DFT results

Within DD-PBE0 on HSE06 geometries, S on O's site in bixbyite In2O3 (Ia-3) (charge +1, spin 1/2, about C1 symmetry, nucleus: In with 6 O at 2.11 to 2.33 Å, 4.58 Å from the atom with the most spin) (remark: this charge is never the stable one) is found to have a NQCC of ¹¹⁵In of 129 MHz and a ∫(ρ↑ − ρ↓) dV over the atom's Voronoi cell of 0.003 electrons. Within r2SCAN+rVV10 on rescaled PBEsol geometries, the H adatom on the (0001) surface of hexagonal Ru (ruthenium metal) (P63/mmc) (fcc-hollow adsorption of H at the close-packed B ledge (triangular riser), binding to 2 Ru in the edge row and 1 in the terrace, line density 1/(8.1 Å), unreconstructed (01-19) vicinal face, terraces of mean width 10.5 Å bounded alternately by A and B ledges) (remark: not checked against measurements) is found to have an E − E(most stable terrace site) of -0.04 eV. the aqueous cleavage of the Si-Si bond of SiH2(OH)-Si(SiH3)3 (a cluster model of silicon) by HF (3 further explicit waters, etchant at 1 mol/L, associative path) was studied in ωB97M-V/SMD//B3LYP-D4 (remark: this method missed its lab check; in ωB97M-V/SMD it lies below a neighboring minimum, so is no barrier from that side; the vibrations don't confirm a saddle), where its free energy of the second transition state (Si–Si bond breaking) with respect to the isolated reactants at 25 °C equals 46.7 kJ mol⁻¹. gaseous ZrCl3(OEt) (name: trichloro(ethoxo)zirconium) was studied in ωB97M-V//ωB97X-D3(BJ), where its Zr-centred 4d character of the orbital holding the additional electron in the structurally relaxed anion equals 69 %, its Zr-centred 5s character of the orbital holding the additional electron in the structurally relaxed anion equals 14 %, its Cl-centred 3p character of the orbital holding the additional electron in the structurally relaxed anion equals 9 %, its contribution from outside the free atoms' occupied shells to the extra electron's orbital in the optimised anion equals 6 % and its root-mean-square orbital radius r_rms of the excess electron (relaxed anion) equals 1.7 angstrom. Within r2SCAN-D4//ωB97X-D3(BJ), the gas-phase dissociative electron attachment e⁻ + Se(OH)2 → Se(OH)⁻ + OH (remark: not checked against measurements) is found to have a thermochemical threshold at 0 K of 1.12 eV. Within PBE0-D3(BJ)//ωB97X-D3(BJ), gaseous Hf(OMe)4(AsH3) (name: (arsine)tetramethoxohafnium) (remark: not checked against measurements) is found to have an IE_v of 8.72 eV, an adiabatic ionization energy (rearranged cation) of 7.22 eV, an EA_ad (rearranged anion structure) of 0.14 eV and a vertical detachment energy (VDE) of the structurally rearranged anion of 2.62 eV. A Ga atom (neighbours O at 1.81, 1.81 and 1.89 Å; nearest metal Ga at 2.94 Å; 1.81 Å from the defect) with the most spin in its sphere at an O vacancy (charge +1; the missing O was bonded to 1 In and 2 Ga; nearest metals In at 1.8 Å, Ga at 1.8 Å, Ga at 2.8 Å, Ga at 3.2 Å and Zn at 3.6 Å) in low-density amorphous InGaZnO4 (4.75 g/cm³) was studied in LAK on r2SCAN geometries (remark: a learned potential made the glass; this form is never the stable one in HSE06), where its spin-up minus spin-down s-electron count in the atomic PAW sphere equals 0.065 electrons, its l = 1 projected spin population in the atom's PAW augmentation sphere equals 0.085 electrons and its nd↑ − nd↓ in the atom's PAW sphere equals 0.010 electrons. Within HSE06, tetragonal In5 Ir1 La1 (P4/mmm) (relaxed using the r2SCAN functional) is found to have a mean Fermi velocity vF of 9.40 ×10⁵ m/s. Within r2SCAN+rVV10, h-BN-like GaN with 8.33% Lu substitution on the cation sublattice, layers constrained to be planar (epitaxially strained to the (0001) plane of the wurtzite phase at -1% biaxial strain, single Ga44Lu4N48 SQS) is found to have a mean net Bader charge of Ga of 1.68 e, a mean net Bader charge of Lu of 1.97 e and a mean net Bader charge of N of -1.70 e. Within PBEsol, the band of the Ge-Cl stretch of Cl bonded to Ge (one mode per cell) at the reacting site before the step GeH4(g) + Cl* → GeH3* + HCl(g) (at a surface Ge atom next to Si) on chlorine-covered 2×1 silicon (001) surface (cell covering 2.4 square nanometres) is found to have a ν̃_harm of 392 cm⁻¹. L21 AgAuZn2 (monocrystalline, zero surface specularity, mean over crystallographic orientations) was studied in r2SCAN+SOC + a Boltzmann size-effect model (remark: not checked against measurements; its bulk resistivity comes from a calculation that missed its lab check), where its resistivity of a 5 nm wide square wire at 295 K equals 23.9 μΩ·cm, its resistivity of a 10 nm wide square wire at 295 K equals 15.4 μΩ·cm, its resistivity of a 20 nm wide square wire at 295 K equals 11.1 μΩ·cm and its resistivity of a 50 nm wide square wire at 295 K equals 8.61 μΩ·cm. An O atom (bonded to 3 In and 1 Ga; 3.67 Å from the defect) at interstitial H (charge -1; as H on metal; nearest metals In at 1.9 Å, In at 2.3 Å, In at 2.7 Å, In at 3.2 Å and Ga at 3.4 Å) in amorphous In-Ga-O with In:Ga = 1:1 was studied in HSE06 on r2SCAN geometries (remark: such values missed their lab check; a learned potential made the glass; usually not the lowest form at this charge), where its ¹⁷O quadrupole coupling constant (C_Q) equals 3.01 MHz. indium and tantalum co-doped tetragonal-phase HfO2 (P42/nmc), at 6.25% and 6.25% of cation sites, respectively (fully relaxed, single Hf28In2Ta2O64 SQS) was studied in LDA (remark: not checked against measurements), where its calculated energy gap (counting any defect levels) equals 3.73 eV. One Ne atom in OSG network (SiCOH) of composition Si22C22O33H66 with as many CH3 groups as silicon atoms (at the bottleneck in one periodic cell, closest contact 2.48 Å between Ne of the gas and H of the glass, opening centred 1.56 Å from the nearest atom of the undisturbed structure) was studied in r2SCAN on r2SCAN+rVV10 geometries (remark: not checked against measurements; the glass is a bond-switching model), where its activation energy of permeability (peak of the lowest-barrier path across the glass, gas-phase reference) equals 0.09 eV and its diffusion barrier (highest point on the lowest-barrier path through the glass, relative to the lowest-energy site) equals 0.14 eV. A Sc dopant on a Mg site in rutile magnesium fluoride was studied in HSE06 (remark: less sure for a partly filled d or f shell; the host's gap may be too narrow; this method missed its lab check), where its (+1/0) thermodynamic transition level above the valence band edge equals 7.72 eV and its (+1/0) thermodynamic transition level below the conduction band edge equals 1.75 eV. Within PBEsol ΔSCF on r2SCAN+rVV10 geometries, a surface Al atom (bonded to 3 N and F; 1.8 Å below the adsorbate-free surface's top heavy atom) beside intact adsorbed HfCl4 on (0001) surface of AlN with three fluorine atoms for every four outermost aluminum atoms (adsorbate coverage of 1.00 per nm²) (remark: its lab check passed, but had no case like this; the slab has an unscreened polarization field; the slab's own field lowers the top's lines by roughly 0.55 eV against the substrate's; its calibration, in a metal, may not carry over; a bond of the surface opens) is found to have an Al 2p3/2 core ionization energy (relative to the vacuum level of the surface with no adsorbate, calibrated using one experimental peak) of 80.66 eV. the dissociation of adsorbed cyclo[CH(O)CHCHCHCHCH] into adsorbed C6H6 and O on the Mo(321) surface was studied in rev-vdW-DF2, where its transition-state O–C bond length for the bond being broken equals 1.79 angstrom, its transition-state imaginary-mode wavenumber with immobile slab atoms, sign dropped equals 440 cm⁻¹, its total net Bader charge of the adsorbed species in the TS geometry equals -1.57 e and its ZPE difference between transition state and initial state equals -0.05 eV. Within HSE06, an interstitial Ta atom in CuAu-ordered Ga0.5Al0.5As (P-4m2) (ordered phase of the alloy) (remark: a lower state may be missing; spin-orbit coupling matters here, and is left out; less sure for a partly filled d or f shell; this method missed its lab check) is found to have a (+2/+1) thermodynamic transition level above the valence band edge of 0.91 eV, a (+2/+1) thermodynamic transition level below the conduction band edge of 0.94 eV, a (+1/0) thermodynamic transition level above the valence band edge of 1.32 eV and a (+1/0) thermodynamic transition level below the conduction band edge of 0.52 eV. Within a collision-limit estimate on PBE0-D3(BJ) with Lindemann falloff, the gas-phase reaction SiCl3N(C(CH3)(NCH(CH3)2))(CH(CH3)2) → SiCl3N(C(CH3)(NCH(CH3)2))(CHCH3) + CH3 (remark: not checked against measurements) is found to have an upper bound on the rate constant as log10(k/s⁻¹), 300 °C, 100 Pa N2 of -7.9. A Cl atom (in Cl2Si; bonded to Si) of reacted Si2Cl6 (split into ClSi (on W), Cl2Si (on W) and 3 × Cl (on W)) on clean W(110) surface (adsorbate coverage of 0.88 per nm²) was studied in r2SCAN+rVV10 (remark: other products may be lower), where its d_Cl-Si equals 2.07 angstrom and its height above the topmost non-hydrogen atom of the adsorbate-free surface equals 3.8 angstrom. Within ωB97M-V/SMD//B3LYP-D4 with no outer waters, the aqueous conversion of [Mn(NH3)2(OH)(H2O)2]⁺ (trigonal bipyramidal, sextet) to [Mn(NH3)2(OH)(H2O)]⁺ (tetrahedral, sextet) (balanced with H2O(l)) (remark: not checked against measurements) is found to have a ΔG⦵ at 25 °C of -2.7 kJ mol⁻¹. An Al interstitial in cubic Al2 Lu1 (Fd-3m) was studied in PBEsol (remark: the same calculation in r2SCAN missed its lab check on diffusion in compounds), where its Em equals 0.18 eV and its Ea of diffusion including the defect formation energy, stoichiometric compound at 300 °C equals 4.00 eV. the reaction CH3CH2CH2C* → CH3CH2CHC* + H* on Si-terminated C54-TiSi2(111) was studied in harmonic transition-state theory on RPBE//rev-vdW-DF2, where its decadic logarithm of the forward rate coefficient in s⁻¹ at 200 °C equals 5.1, its decadic logarithm of the forward rate coefficient in s⁻¹ at 300 °C equals 6.4, its decadic logarithm of the forward rate coefficient in s⁻¹ at 400 °C equals 7.4 and its lg(k_rev/s⁻¹) at 300 °C, site-normalised, unit coverages equals 8.2. Within PBEsol, In-substituted wurtzite AlN (8.33% cation-site substitution) ((0001) film, biaxial strain ε = +3%, one quasi-random cation arrangement in an Al44In4N48 cell) (remark: the same calculation in r2SCAN+rVV10 missed its lab check) is found to have a kt² of 15.2 %.